## CGe$_{3}$ (P3m1, #156)
GGA-PBE results
formation energy from the elements: 0.57 eV per atom

## AsGaInSb (P222$_{1}$, #17)
GGA-PBE results
formation energy from the elements: -0.18 eV per atom

## Cd$_{2}$Mg$_{3}$O$_{5}$ (Immm, #71)
GGA-PBE results
formation energy from the elements: -1.95 eV per atom

## Sr2HfRuO6 (P4/mmm)
GGA-PBE results
formation energy from the elements: -2.57 eV per atom

## 15R-CSi
GGA-PBEsol results
formation energy from the elements: -0.28 eV per atom
observed: formation enthalpy = -65.6 kJ/mol (15R, 298 K)

## NiSb (Fm$\bar{3}$m, #225)
GGA-PBE results
formation energy from the elements: 0.00 eV per atom
observed: NiSb (P63/mmc): formation enthalpy = -0.338 eV/atom

## MgCd2Zn3O6 (C222)
SevenNet-0 (machine-learned potential) results
formation energy from the elements: -1.50 eV per atom

## PtSe$_{4}$Sn (C2/m, #12)
PBE+D3(BJ) results
formation energy from the elements: -0.37 eV per atom

## WVS2Se2 (P3m1)
PBE+D3(BJ) results
formation energy from the elements: -0.79 eV per atom

## Fe$_{4}$MnNi$_{11}$ (Cm, #8)
r²SCAN results
remark: doubtful: it includes the strain energy of another functional's geometry
formation energy from the elements: -0.09 eV per atom

## AlIn$_{2}$N$_{4}$Sc (C2/m, #12)
LDA results
remark: doubtful: it includes the strain energy of another functional's geometry
formation energy from the elements: -0.90 eV per atom

## AsGe$_{2}$SbTe$_{5}$ (P3m1, #156)
GGA-PBE results
remark: doubtful: it includes the strain energy of another functional's geometry
formation energy from the elements: -0.07 eV per atom

## C$_{2}$NbTa (P$\bar{6}$, #174)
PET-OMat-S (machine-learned potential) results
formation energy from the elements: -0.16 eV per atom

## As$_{3}$Ga$_{3}$In$_{2}$P$_{2}$ (Imm2, #44)
PET-OMAD-S (machine-learned potential) results
formation energy from the elements: -0.27 eV per atom

## MoS$_{4}$Ti (Cm, #8)
r2SCAN+D3(BJ) results
formation energy from the elements: -1.15 eV per atom

## MoHfSe2Te2, nanosheet
GGA-PBE results
formation energy from the elements: -0.58 eV per atom

## O$_{6}$Sc$_{2}$SrZr (R32, #155)
SevenNet-0 (machine-learned potential) results
formation energy from the elements: -3.25 eV per atom

## Hf2Ti2CrC5 (R-3m)
GGA-PBEsol results
formation energy from the elements: -0.70 eV per atom

## half-Heusler BiLiMg (F$\bar{4}$3m, #216)
vdW-DF-cx results
formation energy from the elements: -0.43 eV per atom

## Au$_{5}$CuSn$_{6}$ (P$\bar{3}$m1, #164)
GGA-PBEsol results
formation energy from the elements: -0.20 eV per atom

## KLaRu2O6 (Amm2)
GGA-PBE results
formation energy from the elements: -1.65 eV per atom

## GeO$_{7}$SiY$_{2}$ (Cm, #8)
r²SCAN results
formation energy from the elements: -3.17 eV per atom

## Co$_{3}$F$_{3}$O$_{4}$P (R3, #146)
vdW-DF-cx results
formation energy from the elements: -1.44 eV per atom

## SnPbSi (Cm)
GGA-PBEsol results
formation energy from the elements: 0.24 eV per atom